Computed values

CdAlF5 (space group Immm)
functional: HSE06
unit-cell edge length a: 3.656 Å
lattice constant b: 6.470 Å
c: 7.870 Å
D_calc: 4.182 g/cm^3
mean distance to the closest neighbouring atom: 1.852 Å

ordered Al0.25In0.125Ga0.625As0.875Sb0.125 (space group Pm), +1% strain applied along the [001] axis
functional: r2SCAN
unit-cell edge length a: 7.073 Å
lattice constant b: 4.080 Å
c: 13.75 Å
D_calc: 4.951 g/cm^3
mean distance to the closest neighbouring atom: 2.486 Å
minimum first-shell coordination distance d_min of Ga: 2.448 Å